Calculated properties

With harmonic transition-state theory on RPBE//rev-vdW-DF2, we obtain for CH₃CH₂C(ads) → CH₃CHC(ads) + H(ads) on the Rh(100) surface a log10 of the forward rate coefficient in s⁻¹ at 200 °C of 6.3, a log10 of the forward rate coefficient in s⁻¹ at 300 °C of 7.5, a log10 of the forward rate coefficient in s⁻¹ at 400 °C of 8.3 and a log10 kb (s⁻¹ per site, unit coverages) at 300 °C of 8.0.
With harmonic transition-state theory on rev-vdW-DF2, we obtain for the reaction AlCpI2* → AlCpI* + I* on Al-terminated Ni2Al3(10-11) (remark: this method missed its lab check on barriers; an adsorbate's ring lies on the surface, and has nearly left its metal) a log10 of the forward rate coefficient in s⁻¹ at 200 °C of 11.9, a log10 of the forward rate coefficient in s⁻¹ at 300 °C of 12.1 and a log10 of the forward rate coefficient in s⁻¹ at 400 °C of 12.3.